formula & symmetry & case & method & remark & result \\
\hline
Mo₄MnGaSe₈ & No. 216 & - & PBEsol & - & DOS within ~0.4 eV of E_F 0.455 states/eV per atom; spin polarisation in the vicinity of the Fermi level -74.63 %; maximum local spin moment 2.743 μB \\
Ta2CrSi2C5 & P3m1 & - & SCAN+rVV10 & - & DOS within ~0.4 eV of E_F 0.228 states/eV per atom; spin polarisation in the vicinity of the Fermi level 18.79 %; maximum local spin moment 2.180 μB \\
Ta₂NbMo₃ & No. 139 & biaxially strained by -1.5% in the (001) plane & r2SCAN & - & DOS within ~0.4 eV of E_F 0.692 states/eV per atom; E_strained − E_unstrained 10.80 meV atom⁻¹; ⟨σ_∥⟩ (tension positive) -6.937 GPa \\
Ge3Bi2Se3Te3 & R3m & - & TM & - & DOS within ~0.4 eV of E_F 0.163 states/eV per atom \\
Ta3Pb & I-42m & - & HSE06 & - & DOS within ~0.4 eV of E_F 0.410 states/eV per atom \\
Zr₄S₅Se₂Te & No. 156 & pressurized to 4 GPa & GFN1-xTB (tight binding) & doubtful: it relaxed to a cell whose proportions differ from the given one's by over 8% & DOS within ~0.4 eV of E_F 0.886 states/eV per atom \\
Au₈In₂SnPbSb₄ & No. 65 & sheared by +3% between the [100] and [010] axes & r2SCAN & - & DOS within ~0.4 eV of E_F 0.412 states/eV per atom; E_strained − E_unstrained 0.099 meV atom⁻¹; τ_shear 0.045 GPa \\
V₃Se₄ & No. 2 & -1.5% strain applied along the [001] axis & PBEsol & - & DOS within ~0.4 eV of E_F 0.609 states/eV per atom; maximum local spin moment 1.572 μB; E_strained − E_unstrained 1.772 meV atom⁻¹; uniaxial stress (tension positive) -2.363 GPa \\
Ba₂Cu₂BiAs & No. 187 & P6̄m2 atomic arrangement with 50% mixed pairs & r2SCAN & - & DOS within ~0.4 eV of E_F 0.174 states/eV per atom; relative energy vs. the P6̄m2 ordering with 0% heteroatomic pairs -13.94 meV atom⁻¹ \\
ZrNb₃Se₈ & No. 166 & biaxially strained by +2.4% in the (0001) plane & GFN1-xTB (tight binding) & doubtful: it relaxed to a cell whose proportions differ from the given one's by over 8% & DOS within ~0.4 eV of E_F 1.165 states/eV per atom; E_strained − E_unstrained 5.706 meV atom⁻¹; ⟨σ_∥⟩ (tension positive) 1.549 GPa \\
SrMoO3 & Imma & -1.6% biaxial strain in the (001) plane & HSE06 & - & DOS within ~0.4 eV of E_F 0.300 states/eV per atom; E_strained − E_unstrained 6.585 meV atom⁻¹; ⟨σ_∥⟩ (tension positive) -5.347 GPa \\
TiAu₄ & No. 62 & - & PBEsol & - & DOS within ~0.4 eV of E_F 0.436 states/eV per atom \\
Ta4Nb7 & P-1 & -1.5% biaxial strain in the (001) plane & r2SCAN & - & DOS within ~0.4 eV of E_F 1.343 states/eV per atom; E_strained − E_unstrained 4.926 meV atom⁻¹; ⟨σ_∥⟩ (tension positive) -2.874 GPa \\
NbW₂MoTe₈ & No. 156 & - & LDA & - & DOS within ~0.4 eV of E_F 0.327 states/eV per atom \\
Fe₄SiGe₃ & No. 8 & spin polarization neglected & r2SCAN & - & DOS within ~0.4 eV of E_F 1.091 states/eV per atom \\
Pt₃PdSe₈ & No. 166 & - & rev-vdW-DF2 & - & DOS within ~0.4 eV of E_F 0.212 states/eV per atom \\
Fe₂Co₃Ge & No. 164 & - & LDA & - & DOS within ~0.4 eV of E_F 1.139 states/eV per atom; spin polarisation in the vicinity of the Fermi level -59.91 %; maximum local spin moment 2.540 μB \\
WMo₂CrC₄ & No. 38 & - & PBEsol & - & DOS within ~0.4 eV of E_F 0.260 states/eV per atom \\
Fe₄ZnGa & No. 12 & parallel spin alignment & PBEsol & - & DOS within ~0.4 eV of E_F 0.514 states/eV per atom; spin polarisation in the vicinity of the Fermi level 2.91 %; maximum local spin moment 2.228 μB \\
InNi₄ & No. 71 & spin polarization neglected & r2SCAN & - & DOS within ~0.4 eV of E_F 1.434 states/eV per atom; energy with respect to the ferromagnetically initialized state 42.74 meV per Ni atom \\
Nb3Si5C8 & P3m1 & - & vdW-DF2 & - & DOS within ~0.4 eV of E_F 0.354 states/eV per atom \\
ZrTi₅Fe₄Cu₂ & No. 139 & - & TM & - & DOS within ~0.4 eV of E_F 0.773 states/eV per atom \\
HfMn2Ni9 & P4/mmm & -1.5% uniaxial strain along [100] & PBEsol & - & DOS within ~0.4 eV of E_F 0.951 states/eV per atom; spin polarisation in the vicinity of the Fermi level 17.26 %; maximum local spin moment 3.147 μB; E_strained − E_unstrained 1.492 meV atom⁻¹; uniaxial stress (tension positive) -2.612 GPa \\
Ta3ReS8 & P-6m2 & +3% biaxial strain in the (0001) plane & r2SCAN+D3(BJ) & - & DOS within ~0.4 eV of E_F 0.586 states/eV per atom; E_strained − E_unstrained 28.48 meV atom⁻¹; ⟨σ_∥⟩ (tension positive) 7.726 GPa \\